Relaxed structures from a DFT study of Cu on Al's site at the Al core of the 30° Shockley partial in AlP (F-43m)

They can include metastable forms and reference structures, such as a clean host or a free molecule. Learned potentials proposed many of the starting structures, and made any amorphous part.

The defect in the perfect supercell (Al287CuP288, charge -2), relaxed in r2SCAN:
576
Lattice="20.1282 -18.9771 0 20.1282 18.9771 0 0 0 15.4947" pbc="T T T"
P 20.127 -16.607 0.001
Al 22.362 -15.815 0.001
P 15.655 -13.443 0.001
P 22.365 -13.443 0.001
Al 17.891 -12.653 0.001
Al 24.603 -12.648 0
P 11.182 -10.279 0.001
P 17.892 -10.28 0.001
P 24.602 -10.279 0.001
Al 13.418 -9.489 0.001
Al 20.13 -9.489 0.001
P 13.418 -7.116 0.001
P 20.128 -7.117 0.001
P 26.838 -7.113 0.006
Al 8.944 -6.324 0.001
Al 15.656 -6.325 0.001
Al 22.37 -6.328 0.001
P 8.945 -3.952 0.001
P 15.656 -3.953 0.001
P 22.368 -3.954 0.001
P 29.088 -3.964 -0.002
Al 4.467 -3.163 0.001
Al 11.182 -3.159 0.001
Al 17.894 -3.162 0.001
P 4.472 -0.79 0.001
P 11.182 -0.789 0.001
P 17.893 -0.791 0.001
P 24.605 -0.793 0.001
P 31.307 -0.793 0.006
P 38.017 -0.796 0
Al 6.707 0.004 0.001
Al 13.419 0.007 0.001
Al 20.131 0 0
Al 26.847 -0.008 -0.002
P 6.711 2.374 0.001
P 13.419 2.375 0
P 20.128 2.372 0
P 26.838 2.37 0.001
P 33.546 2.371 0.001
Al 8.947 3.174 0.001
Al 15.654 3.173 0
Al 22.366 3.163 0.001
Al 29.077 3.159 0.001
Al 35.78 3.158 0
P 8.95 5.539 0
P 15.652 5.538 -0.001
P 22.364 5.535 0.001
P 29.073 5.535 0.001
Al 17.885 6.336 0.001
Al 24.599 6.325 0.001
Al 31.31 6.323 0.001
P 17.886 8.702 -0.001
P 24.6 8.698 0.001
Al 20.116 9.492 0.001
Al 26.835 9.489 0.001
Al 13.421 9.565 0.004
P 20.124 11.863 -0.001
P 26.837 11.862 0.001
Al 15.584 12.624 0.004
Al 22.355 12.65 0
P 22.362 15.024 0
Al 20.119 18.971 0.001
Al 19.006 -15.818 1.937
P 19.009 -13.444 1.938
P 25.722 -13.44 1.937
Al 14.536 -12.654 1.938
Al 21.246 -12.652 1.937
P 14.536 -10.28 1.938
P 21.246 -10.28 1.938
P 27.961 -10.273 1.934
Al 10.063 -9.489 1.937
Al 16.773 -9.489 1.938
Al 23.487 -9.487 1.936
Al 30.206 -9.471 1.922
P 10.064 -7.115 1.937
P 16.773 -7.117 1.938
P 23.481 -7.116 1.941
P 30.2 -7.108 1.925
Al 32.467 -6.353 1.88
Al 12.3 -6.324 1.937
Al 19.012 -6.327 1.938
Al 25.726 -6.33 1.933
P 5.59 -3.952 1.937
P 12.3 -3.952 1.937
P 19.011 -3.954 1.938
P 25.724 -3.954 1.938
P 32.423 -3.964 1.925
Al 7.825 -3.16 1.938
Al 14.538 -3.16 1.937
Al 21.252 -3.165 1.937
Al 27.975 -3.176 1.921
Al 34.653 -3.182 1.922
P 1.117 -0.792 1.937
P 7.828 -0.789 1.938
P 14.537 -0.789 1.937
P 21.248 -0.792 1.937
P 27.958 -0.796 1.938
P 34.661 -0.798 1.934
Al 3.35 0 1.937
Al 10.064 0.006 1.938
Al 16.775 0.003 1.937
Al 23.488 -0.003 1.936
Al 30.198 -0.005 1.933
Al 36.892 -0.01 1.934
P 3.355 2.373 1.938
P 10.065 2.375 1.937
P 16.773 2.372 1.937
P 23.483 2.371 1.937
P 30.19 2.374 1.941
P 36.9 2.368 1.937
Al 5.592 3.168 1.937
Al 12.301 3.174 1.937
Al 19.009 3.166 1.937
Al 25.722 3.16 1.937
Al 32.428 3.158 1.936
P 12.3 5.54 1.935
P 19.008 5.536 1.936
P 25.719 5.534 1.937
P 32.428 5.535 1.938
Al 7.833 6.338 1.934
Al 14.538 6.337 1.939
Al 21.243 6.328 1.937
Al 27.955 6.325 1.938
P 14.535 8.694 1.934
P 21.245 8.699 1.936
P 27.955 8.699 1.937
Al 16.762 9.497 1.939
Al 23.478 9.489 1.937
P 16.776 11.864 1.935
P 23.482 11.862 1.937
Al 18.999 12.647 1.939
Al 25.715 12.652 1.937
P 19.006 15.022 1.935
Al 21.236 15.811 1.937
P 20.127 -16.607 3.874
Al 22.363 -15.814 3.874
P 15.654 -13.444 3.875
P 22.366 -13.442 3.875
Al 17.89 -12.654 3.874
Al 24.604 -12.648 3.874
P 11.181 -10.279 3.875
P 17.891 -10.28 3.875
P 24.604 -10.277 3.874
Al 13.418 -9.489 3.875
Al 20.13 -9.489 3.875
Al 26.847 -9.484 3.87
P 13.418 -7.116 3.874
P 20.127 -7.117 3.876
P 26.842 -7.113 3.874
Al 8.944 -6.324 3.874
Al 15.655 -6.325 3.874
Al 22.367 -6.327 3.875
Al 29.092 -6.332 3.858
P 8.946 -3.952 3.874
P 15.655 -3.953 3.874
P 22.367 -3.954 3.875
P 29.076 -3.956 3.873
P 35.778 -3.958 3.871
Al 4.468 -3.162 3.874
Al 11.182 -3.16 3.874
Al 17.894 -3.163 3.874
Al 24.61 -3.167 3.872
Al 31.322 -3.178 3.858
P 4.473 -0.789 3.875
P 11.182 -0.789 3.874
P 17.893 -0.792 3.874
P 24.602 -0.792 3.875
P 31.308 -0.796 3.874
P 38.017 -0.794 3.874
Al 6.708 0.004 3.874
Al 13.419 0.005 3.874
Al 20.131 0 3.874
Al 26.844 -0.007 3.872
Al 33.545 -0.012 3.87
P 6.71 2.375 3.874
P 13.419 2.374 3.874
P 20.128 2.372 3.874
P 26.837 2.37 3.875
P 33.545 2.368 3.874
Al 8.948 3.172 3.874
Al 15.657 3.166 3.875
Al 22.366 3.163 3.874
Al 29.075 3.161 3.875
Al 35.78 3.156 3.874
P 8.948 5.54 3.874
P 15.656 5.532 3.875
P 22.364 5.535 3.874
P 29.072 5.536 3.876
Al 11.187 6.34 3.872
Al 17.889 6.33 3.875
Al 24.6 6.325 3.874
Al 31.309 6.323 3.875
P 11.184 8.704 3.871
P 17.892 8.698 3.874
P 24.601 8.698 3.874
Al 13.426 9.499 3.868
Al 20.123 9.49 3.875
Al 26.835 9.489 3.874
P 13.413 11.865 3.873
P 20.132 11.861 3.876
P 26.838 11.862 3.874
Al 15.648 12.641 3.868
Al 22.361 12.651 3.875
P 22.363 15.024 3.874
Al 17.881 15.805 3.872
Al 20.121 18.973 3.874
Al 19.006 -15.818 5.811
P 19.01 -13.443 5.811
P 25.722 -13.439 5.811
Al 14.535 -12.655 5.811
Al 21.247 -12.652 5.811
P 14.536 -10.28 5.811
P 21.248 -10.279 5.811
P 27.959 -10.275 5.811
Al 10.062 -9.488 5.811
Al 16.773 -9.49 5.811
Al 23.488 -9.487 5.811
P 10.063 -7.115 5.811
P 16.772 -7.117 5.811
P 23.485 -7.115 5.812
P 30.192 -7.112 5.812
Al 12.3 -6.325 5.811
Al 19.01 -6.326 5.811
Al 25.731 -6.328 5.812
Al 32.438 -6.332 5.812
P 5.591 -3.952 5.811
P 12.3 -3.953 5.811
P 19.011 -3.954 5.811
P 25.722 -3.954 5.812
P 32.424 -3.955 5.812
Al 7.826 -3.16 5.811
Al 14.538 -3.161 5.811
Al 21.251 -3.164 5.811
Al 27.968 -3.172 5.812
Al 34.661 -3.176 5.812
P 1.116 -0.792 5.811
P 7.828 -0.789 5.811
P 14.537 -0.79 5.811
P 21.247 -0.791 5.811
P 27.957 -0.794 5.812
P 34.662 -0.796 5.812
Al 3.351 0 5.811
Al 10.064 0.006 5.811
Al 16.776 0 5.811
Al 23.487 -0.002 5.811
Al 30.198 -0.01 5.812
Al 36.895 -0.009 5.812
P 3.355 2.373 5.811
P 10.065 2.375 5.811
P 16.775 2.369 5.811
P 23.483 2.372 5.811
P 30.191 2.369 5.812
P 36.9 2.369 5.811
Al 5.592 3.167 5.811
Al 12.302 3.172 5.811
Al 19.011 3.164 5.811
Al 25.721 3.16 5.812
Al 32.428 3.156 5.811
P 12.301 5.539 5.811
P 19.01 5.534 5.811
P 25.718 5.535 5.811
P 32.427 5.533 5.811
Al 7.833 6.334 5.811
Al 14.539 6.333 5.812
Al 21.245 6.327 5.811
Al 27.954 6.326 5.811
P 14.536 8.698 5.812
P 21.247 8.698 5.811
P 27.954 8.7 5.811
Al 10.075 9.496 5.812
Al 16.77 9.491 5.811
Al 23.48 9.489 5.811
P 16.773 11.861 5.812
P 23.486 11.861 5.811
Al 19.004 12.648 5.812
Al 25.718 12.653 5.811
P 19.007 15.022 5.811
Al 21.239 15.811 5.811
P 20.127 -16.607 7.748
Al 22.363 -15.814 7.749
P 15.654 -13.444 7.748
P 22.366 -13.442 7.748
Al 17.89 -12.654 7.748
Al 24.605 -12.648 7.749
P 11.181 -10.279 7.748
P 17.891 -10.28 7.748
P 24.604 -10.277 7.749
Al 13.418 -9.489 7.748
Al 20.13 -9.489 7.748
P 13.418 -7.116 7.748
P 20.127 -7.117 7.747
P 26.842 -7.113 7.75
Al 8.944 -6.324 7.749
Al 15.655 -6.325 7.748
Al 22.367 -6.327 7.748
P 8.946 -3.952 7.748
P 15.655 -3.953 7.748
P 22.367 -3.954 7.748
Al 4.468 -3.162 7.748
Al 11.182 -3.16 7.748
Al 17.894 -3.163 7.749
P 4.473 -0.789 7.748
P 11.182 -0.789 7.748
P 17.893 -0.792 7.749
P 24.602 -0.792 7.748
P 31.309 -0.796 7.75
P 38.017 -0.794 7.749
Al 6.708 0.004 7.748
Al 13.419 0.005 7.748
Al 20.131 0 7.749
P 6.71 2.375 7.748
P 13.419 2.374 7.749
P 20.128 2.372 7.749
P 26.837 2.37 7.748
P 33.545 2.368 7.749
Al 8.948 3.172 7.749
Al 15.657 3.166 7.748
Al 22.366 3.163 7.749
Al 29.075 3.16 7.748
Al 35.78 3.156 7.749
P 8.948 5.54 7.749
P 15.656 5.532 7.748
P 22.364 5.535 7.749
P 29.072 5.536 7.747
Al 17.889 6.33 7.748
Al 24.6 6.325 7.749
Al 31.309 6.323 7.748
P 17.892 8.698 7.749
P 24.601 8.698 7.749
Al 20.123 9.49 7.748
Al 26.835 9.489 7.749
P 20.132 11.861 7.748
P 26.838 11.862 7.749
Al 22.361 12.651 7.748
P 22.363 15.024 7.749
Al 20.121 18.973 7.749
Al 26.847 -9.484 7.753
Al 29.092 -6.332 7.765
P 29.076 -3.956 7.751
P 35.778 -3.958 7.752
Al 24.61 -3.167 7.751
Al 31.322 -3.178 7.765
Al 26.844 -0.007 7.751
Al 33.545 -0.012 7.753
Al 11.187 6.34 7.751
P 11.184 8.704 7.752
Al 13.426 9.498 7.755
P 13.413 11.865 7.751
Al 15.648 12.641 7.755
Al 17.881 15.805 7.751
Al 19.006 -15.818 9.686
P 19.009 -13.444 9.685
P 25.722 -13.44 9.686
Al 14.536 -12.654 9.685
Al 21.246 -12.652 9.685
P 14.536 -10.28 9.685
P 21.246 -10.28 9.685
P 27.961 -10.273 9.689
Al 10.063 -9.489 9.685
Al 16.773 -9.49 9.685
Al 23.487 -9.487 9.687
Al 30.206 -9.471 9.702
P 10.064 -7.116 9.685
P 16.773 -7.117 9.685
P 23.481 -7.116 9.683
P 30.2 -7.108 9.699
Al 32.467 -6.353 9.744
Al 12.3 -6.324 9.685
Al 19.012 -6.327 9.685
Al 25.726 -6.33 9.691
P 5.59 -3.952 9.685
P 12.3 -3.952 9.685
P 19.011 -3.954 9.685
P 25.724 -3.954 9.685
P 32.423 -3.964 9.699
Al 7.825 -3.16 9.685
Al 14.538 -3.16 9.685
Al 21.252 -3.165 9.686
Al 27.975 -3.177 9.702
Al 34.653 -3.182 9.702
P 1.117 -0.791 9.685
P 7.828 -0.789 9.685
P 14.537 -0.79 9.685
P 21.248 -0.792 9.686
P 27.958 -0.796 9.685
P 34.661 -0.798 9.689
Al 3.35 0 9.685
Al 10.064 0.006 9.685
Al 16.775 0.003 9.686
Al 23.488 -0.003 9.687
Al 30.198 -0.005 9.691
Al 36.892 -0.01 9.689
P 3.355 2.373 9.685
P 10.065 2.375 9.685
P 16.773 2.372 9.686
P 23.483 2.371 9.686
P 30.19 2.374 9.683
P 36.9 2.368 9.686
Al 5.592 3.168 9.686
Al 12.301 3.174 9.686
Al 19.009 3.166 9.686
Al 25.722 3.159 9.686
Al 32.428 3.158 9.687
P 12.3 5.539 9.688
P 19.008 5.536 9.686
P 25.719 5.534 9.685
P 32.428 5.535 9.685
Al 7.833 6.338 9.689
Al 14.538 6.337 9.684
Al 21.243 6.328 9.686
Al 27.955 6.325 9.685
P 14.535 8.694 9.689
P 21.244 8.699 9.686
P 27.955 8.699 9.685
Al 16.762 9.497 9.684
Al 23.478 9.489 9.686
P 16.776 11.864 9.689
P 23.482 11.862 9.686
Al 18.999 12.647 9.684
Al 25.715 12.652 9.686
P 19.006 15.022 9.688
Al 21.236 15.811 9.686
P 20.127 -16.607 11.622
Al 22.362 -15.815 11.622
P 15.655 -13.443 11.622
P 22.365 -13.443 11.622
Al 17.891 -12.653 11.622
Al 24.603 -12.648 11.623
P 11.182 -10.279 11.622
P 17.892 -10.28 11.622
P 24.602 -10.279 11.622
Al 13.418 -9.489 11.622
Al 20.13 -9.489 11.622
Al 26.845 -9.48 11.63
P 13.418 -7.116 11.622
P 20.128 -7.117 11.622
P 26.838 -7.113 11.617
Al 8.944 -6.324 11.622
Al 15.656 -6.325 11.622
Al 22.37 -6.328 11.623
P 8.946 -3.952 11.622
P 15.656 -3.953 11.622
P 22.368 -3.954 11.622
P 29.088 -3.964 11.625
P 35.772 -3.965 11.633
Al 4.467 -3.163 11.622
Al 11.182 -3.159 11.622
Al 17.894 -3.162 11.622
Al 24.613 -3.17 11.625
P 4.472 -0.79 11.622
P 11.182 -0.789 11.622
P 17.893 -0.791 11.622
P 24.605 -0.793 11.622
P 31.307 -0.793 11.617
P 38.017 -0.796 11.623
Al 6.707 0.004 11.622
Al 13.419 0.006 11.622
Al 20.131 0 11.622
Al 26.848 -0.008 11.625
Al 33.541 -0.011 11.63
P 6.71 2.374 11.622
P 13.419 2.375 11.623
P 20.128 2.372 11.622
P 26.838 2.37 11.622
P 33.546 2.371 11.622
Al 8.947 3.174 11.622
Al 15.655 3.173 11.623
Al 22.366 3.163 11.622
Al 29.077 3.159 11.623
Al 35.78 3.158 11.623
P 8.95 5.539 11.623
P 15.652 5.538 11.624
P 22.364 5.535 11.622
P 29.073 5.535 11.622
Al 17.885 6.336 11.622
Al 24.599 6.325 11.622
Al 31.31 6.323 11.622
Al 11.186 6.356 11.625
P 11.189 8.712 11.633
P 17.885 8.702 11.624
P 24.6 8.698 11.622
Al 20.116 9.492 11.622
Al 26.835 9.489 11.622
Al 13.421 9.565 11.619
P 20.124 11.863 11.624
P 26.837 11.862 11.622
Al 15.584 12.624 11.619
Al 22.354 12.65 11.623
P 22.362 15.024 11.622
Al 17.864 15.801 11.625
Al 20.119 18.971 11.622
Al 29.109 -6.352 11.682
Al 31.347 -3.187 11.682
P 13.384 11.885 11.682
Al 19.008 -15.816 13.559
P 19.011 -13.442 13.559
P 25.718 -13.445 13.559
Al 14.536 -12.654 13.559
Al 21.247 -12.651 13.559
P 14.536 -10.279 13.559
P 21.247 -10.279 13.559
P 27.96 -10.282 13.559
Al 10.063 -9.489 13.559
Al 16.774 -9.489 13.559
Al 23.488 -9.487 13.559
Al 30.191 -9.412 13.559
P 10.064 -7.115 13.559
P 16.773 -7.116 13.559
P 23.484 -7.116 13.559
P 30.257 -7.092 13.559
Al 12.3 -6.324 13.559
Al 19.012 -6.327 13.559
Al 25.733 -6.334 13.559
Cu 32.427 -6.325 13.56
P 5.59 -3.952 13.559
P 12.301 -3.952 13.559
P 19.012 -3.954 13.559
P 25.727 -3.957 13.559
P 32.427 -4.023 13.559
Al 7.825 -3.16 13.559
Al 14.538 -3.16 13.559
Al 21.252 -3.165 13.559
Al 27.98 -3.18 13.559
Al 34.593 -3.188 13.559
P 1.115 -0.793 13.559
P 7.828 -0.789 13.559
P 14.537 -0.789 13.559
P 21.248 -0.792 13.559
P 27.961 -0.797 13.559
P 34.669 -0.794 13.559
Al 3.349 -0.002 13.559
Al 10.064 0.007 13.559
Al 16.775 0.004 13.559
Al 23.489 -0.004 13.559
Al 30.204 -0.01 13.559
Al 36.891 -0.005 13.559
P 3.353 2.37 13.559
P 10.065 2.375 13.559
P 16.773 2.373 13.559
P 23.484 2.371 13.559
P 30.191 2.371 13.559
P 36.903 2.373 13.559
Al 5.589 3.165 13.559
Al 12.301 3.178 13.559
Al 19.009 3.168 13.559
Al 25.722 3.159 13.559
Al 32.428 3.157 13.559
P 12.301 5.541 13.559
P 19.007 5.537 13.559
P 25.719 5.534 13.559
P 32.428 5.535 13.559
Al 7.828 6.337 13.559
Al 21.242 6.329 13.559
Al 27.955 6.324 13.559
Al 14.533 6.355 13.559
P 14.524 8.711 13.559
P 21.243 8.7 13.559
P 27.955 8.699 13.559
Al 16.75 9.505 13.559
Al 23.476 9.489 13.559
P 16.756 11.868 13.559
P 23.482 11.861 13.559
Al 18.98 12.646 13.559
Al 25.715 12.652 13.559
P 19.004 15.021 13.559
Al 21.233 15.809 13.559
Al 29.109 -6.352 15.436
Al 31.347 -3.187 15.437
P 13.384 11.885 15.437
Al 26.845 -9.48 15.488
P 35.772 -3.965 15.485
Al 24.613 -3.17 15.493
Al 33.541 -0.011 15.488
Al 11.186 6.356 15.492
P 11.189 8.712 15.485
Al 17.864 15.801 15.493
